Simulation summary

## monoclinic ZrO₂ (P21/c) alloyed with Mg and Nb at 3.12% and 6.25% of the metal sites, respectively, stress-free, one quasi-random Zr29Nb2MgO64 cell
HSE06 results
remark: not checked against measurements
pseudocubic lattice parameter, shortest axis: 5.133 Å
bpc (apc ≤ bpc ≤ cpc): 5.180 Å
longest pseudocubic lattice constant: 5.316 Å

## monoclinic (P21/c) HfO2 with Si on 6.25% of the cation sites, clamped to the polar phase's (111) plane at -3% biaxial strain, in its own lowest orientation, one quasi-random Hf30Si2O64 cell
r2SCAN results
remark: not checked against measurements; the monoclinic phase is strongly distorted
pseudocubic lattice parameter, shortest axis: 4.994 Å
bpc (apc ≤ bpc ≤ cpc): 5.125 Å
longest pseudocubic lattice constant: 5.343 Å

## tetragonal HfO₂ (P42/nmc) with cation sites 3.12% occupied by Sn and O sites 3.12% vacant, uncompensated, stress-free, one quasi-random Hf31SnO62 cell
HSE06 results
remark: not checked against measurements; the tetragonal cell is distorted, and is tetragonal only on average
pseudocubic lattice parameter, shortest axis: 5.064 Å
bpc (apc ≤ bpc ≤ cpc): 5.092 Å
longest pseudocubic lattice constant: 5.204 Å

## antipolar Pbca-Hf₀.₅Zr₀.₅O₂ with 6.25% of the host cations replaced by cerium, clamped to the polar phase's (111) plane at -1% biaxial strain, in its own lowest orientation, one quasi-random Hf15Zr15Ce2O64 cell
r2SCAN+rVV10 results
remark: not checked against measurements
pseudocubic lattice parameter, shortest axis: 5.034 Å
bpc (apc ≤ bpc ≤ cpc): 5.072 Å
longest pseudocubic lattice constant: 5.238 Å

## Ge-doped m-ZrO₂ (P21/c, 6.25% of cation sites) with layer-by-layer dopant filling of adjacent cation planes normal to the polar phase's c axis, stress-free, Zr30Ge2O64 cell
LDA results
remark: not checked against measurements
pseudocubic lattice parameter, shortest axis: 5.073 Å
bpc (apc ≤ bpc ≤ cpc): 5.131 Å
longest pseudocubic lattice constant: 5.269 Å

## dual cation-doped m-ZrO₂ (P21/c) with Gd on 12.5% and Ge on 6.25% of cation sites and charge-compensating vacancies on 3.12% of O sites, stress-free, one quasi-random Zr26Gd4Ge2O62 cell
PBEsol results
remark: not checked against measurements
pseudocubic lattice parameter, shortest axis: 5.158 Å
bpc (apc ≤ bpc ≤ cpc): 5.193 Å
longest pseudocubic lattice constant: 5.364 Å

## polar orthorhombic (Pca21) ZrO2, clamped to the polar phase's (001) plane at +3% biaxial strain, in its own lowest orientation
PBEsol results
remark: not checked against measurements
pseudocubic lattice parameter, shortest axis: 4.955 Å
bpc (apc ≤ bpc ≤ cpc): 5.202 Å
longest pseudocubic lattice constant: 5.415 Å

## oxygen-deficient antipolar Pbca ZrO₂ with cation fractions of 12.5% Gd and 6.25% Si compensated by vacancies at 3.12% of the oxygen positions, stress-free, one quasi-random Zr26Gd4Si2O62 cell
r2SCAN+rVV10 results
remark: not checked against measurements
pseudocubic lattice parameter, shortest axis: 5.079 Å
bpc (apc ≤ bpc ≤ cpc): 5.132 Å
longest pseudocubic lattice constant: 5.264 Å

## polar Pca2₁ phase of Hf₀.₅Zr₀.₅O₂ with 3.12 cat.% Ca and compensating vacancies on 1.56% of O sites, clamped to the polar phase's (111) plane at -3% biaxial strain, in its own lowest orientation, one quasi-random Zr16Hf15CaO63 cell
PBEsol results
remark: not checked against measurements
pseudocubic lattice parameter, shortest axis: 5.006 Å
bpc (apc ≤ bpc ≤ cpc): 5.027 Å
longest pseudocubic lattice constant: 5.177 Å

## monoclinic (P21/c) HfO2 with Ca on 3.12% of the cation sites and compensating vacancies on 1.56% of the O sites, stress-free, one quasi-random Hf31CaO63 cell
HSE06 results
remark: not checked against measurements
pseudocubic lattice parameter, shortest axis: 5.137 Å
bpc (apc ≤ bpc ≤ cpc): 5.180 Å
longest pseudocubic lattice constant: 5.310 Å

## tetragonal P42/nmc Hf₀.₅Zr₀.₅O₂ with In and Ta substituting 3.12% and 3.12% of the cations, respectively, stress-free, one quasi-random Hf15Zr15InTaO64 cell
PBEsol results
remark: not checked against measurements
pseudocubic lattice parameter, shortest axis: 5.058 Å
bpc (apc ≤ bpc ≤ cpc): 5.059 Å
longest pseudocubic lattice constant: 5.186 Å

## polar orthorhombic (Pca21) ZrO2 with Y on 6.25% of the cation sites and compensating vacancies on 1.56% of the O sites, clamped to the polar phase's (111) plane at -1% biaxial strain, in its own lowest orientation, one quasi-random Zr30Y2O63 cell
r2SCAN+rVV10 results
remark: not checked against measurements
pseudocubic lattice parameter, shortest axis: 5.069 Å
bpc (apc ≤ bpc ≤ cpc): 5.095 Å
longest pseudocubic lattice constant: 5.254 Å